HgGa4As4Se (space group R3m) by r2SCAN+rVV10 -> lattice thermal conductivity in its best direction at 300 K by the Boltzmann equation in r2SCAN 5.18 W/(m K)
ZnGaPS (space group R3m), temperature: 300 by GGA-PBEsol -> lattice thermal conductivity in its best direction at 300 K by the Boltzmann equation in PBEsol 35.52 W/(m K), mean lattice thermal conductivity with one isotope of each element at 300 K by the Boltzmann equation in PBEsol 35.19 W/(m K), share of the heat-carrying phonons' scattering that is by four-phonon collisions at 300 K by the Boltzmann equation in PBEsol 13.5 %, free path beyond which half of the heat is carried at 300 K by the Boltzmann equation in PBEsol 474.7 nm, lattice thermal conductivity along a at 300 K by the Boltzmann equation in PBEsol 32.55 W/(m K), lattice thermal conductivity along b at 300 K by the Boltzmann equation in PBEsol 32.55 W/(m K)
hexagonal antiperovskite Ba3SbN by AMSET without the carriers' screening of phonons (r2SCAN's bands fitted to HSE06's, with spin-orbit coupling) -> mobility of holes at 900 K by AMSET 10 cm²/(V s), peak power factor with holes at 900 K by AMSET 4.3 μW/(cm K²), Seebeck coefficient with 10¹⁹ holes per cm³ at 900 K by AMSET 348 μV/K, peak figure of merit with holes at 900 K for an assumed lattice 0.31, mobility of holes at 900 K by AMSET along the second-best axis 10 cm²/(V s), rate at which polar phonons scatter holes in the pure crystal at 900 K 328.3 per ps
Hf2ZrN4 (space group Pnma), (001) surface by r²SCAN -> ionization energy 5.3 eV
RbCO2N4 (space group C2/c) by HSE -> calculated least direct gap 2.71 eV, density 2.54 g/cm³, energy above competing phases 708 meV/atom
Ca2HgCdSe4 (space group I-42m) by r²SCAN -> formation energy -1.2 eV/atom
TiV2O4 (space group Fd-3m) by r2SCAN+U with independent particles and r2SCAN+U's gap -> electronic permittivity by independent particles 7.11, absorption coefficient at 589 nm 20.22 per μm, limiting solar efficiency of a film 30 nm thick 17.82 %
LiYS2 (space group R-3m) by G0W0 from r2SCAN -> calculated excess of the least direct gap over the band gap by G0W0, before the exciton 1.08 eV
HfV2O6 (space group C2/m) by HSE -> formation energy -2.9 eV/atom
In4AsP3 (space group Amm2) by HSE06, on the structure from r2SCANh, of the electrons alone, at long wavelengths -> refractive index in HSE06 3.105, birefringence in HSE06 0.005
Cu2InAlS4 (space group I-4) by derived from AMSET without the carriers' screening of phonons (r2SCAN's bands fitted to HSE06's, with spin-orbit coupling), and from the phonons' Boltzmann equation (r2SCAN) -> peak figure of merit with holes at 900 K for the lattice scaled from 300 K 0.777
AgZn2InS4 (space group Pmn2_1), temperature: 900, bands: hse06, carriers: holes, doping: 19 by strained cells' levels (r2SCAN, without spin-orbit coupling) -> holes' deformation potential 2.1 eV
Fe5Sn2B (space group I4/mcm) by r2SCAN, for the best-conducting or the mean polarisation (remark: above a zero of ε1 at 3.65 eV that is too damped to count) -> energy of the lowest plasmon for the best-conducting or the mean polarisation 17.33 eV
Hf2Zr2C3 (space group C2/c) by GGA-PBEsol -> resistivity at 300 K of a square wire 8 nm wide 40.7 μΩ cm
Hf6N (space group P-31m), (11-21) surface plane by r²SCAN -> work function 4.0 eV
alpha-Fe6Ga5 by r2SCAN+DMFT at 600 K with a fixed double counting, paramagnetic, from the conductivity under 0.5 eV -> plasma energy of the conductivity under 0.5 eV by DMFT 3.64 eV
Ti3In2 (space group R-3m) by r²SCAN -> shear modulus 51 GPa, Young's modulus 130 GPa
Cu3AsSe3S (space group Cm), (20-1) surface by r²SCAN -> surface energy 0.3 J/m2
Sc2Fe3Al (space group R-3m), (02-21) surface by r²SCAN -> surface energy 1.9 J/m2
Ta3SiN2 (space group P6_3/mmc) by r²SCAN -> root-mean-square Fermi velocity 4.80 10⁵ m/s, plasma frequency along a 5.04 eV, plasma frequency along b 5.04 eV, plasma frequency along c 3.69 eV
CsEr2Cu3Se5 (space group Cmcm) by HSEsol -> density 7.00 g/cm³, energy above competing phases -23 meV/atom
Gd6WO12 (space group R-3) by an independent-particle absorption spectrum (r2SCAN, shifted to HSE06's gap) -> Abbe number 31.0, long-wave birefringence by independent particles 0.039, spread of the onset of absorption between polarisations 0.02 eV, long-wave refractive index by independent particles 2.07, electronic permittivity by independent particles 4.28, limiting solar efficiency of a film 100 nm thick 0.0 %
Ta2NbO7F (space group Cmmm) by r²SCAN -> formation energy -3.1 eV/atom
ZnScGaO4 (space group P4_122) by r2SCAN+rVV10 -> formation energy -2.6 eV/atom
ZnSc2O4 (space group Fd-3m) by r2SCAN's bands fitted to HSE06's (with spin-orbit coupling) -> band gap of the bands used, in HSE06 with spin-orbit coupling 4.89 eV
Ti3SnO8 (space group Cmmm) by r²SCAN -> volume 11 Å³/atom
TlBSe3 (space group Cc) by phonons at Γ and the response to a field (r2SCAN+rVV10) -> static permittivity, as AMSET was given it 19.8, polar phonon's effective energy 9 meV
ZnSiAsP (space group Cc), temperature: 300 by r2SCAN+rVV10 -> lattice thermal conductivity along c at 300 K by the Boltzmann equation in r2SCAN 24.04 W/(m K)
BaGa2GeS6 (space group P1) by ensemble Monte Carlo (on r2SCAN's valleys corrected by HSE06) -> maximum drift velocity of electrons 0.60 10⁷ cm/s, field at which electrons reach 90% of their maximum velocity 420 kV/cm, electron mobility along the field by Monte Carlo 25 cm²/(V s), mean energy of electrons at 100 kV/cm 0.051 eV, mean velocity of electrons over their first 50 nm at 100 kV/cm 0.222 10⁷ cm/s, drift velocity of electrons at 100 kV/cm 0.23 10⁷ cm/s
BaPd2SbAs (space group I4/mmm) by r²SCAN -> volume 23 Å³/atom
PbSc2Te4 (space group P2/m) by Boltzmann equation in the hybrid HSE06 -> share of the lattice thermal conductivity that is tunnelling between modes at 300 K by the Boltzmann equation in HSE06 8.40 %, ratio of the best direction's lattice thermal conductivity to the worst's at 300 K by the Boltzmann equation in HSE06 1.93, lattice thermal conductivity in its worst direction at 300 K by the Boltzmann equation in HSE06 0.84 W/(m K), mean width of the phonons, as a share of their frequency, in HSE06 at 300 K 3.4 %, mean lattice thermal conductivity at 300 K by the Boltzmann equation in HSE06 1.26 W/(m K)
Ag2CuCoO4 (space group P2/m) by r2SCAN+U+rVV10 -> calculated band gap 0.4 eV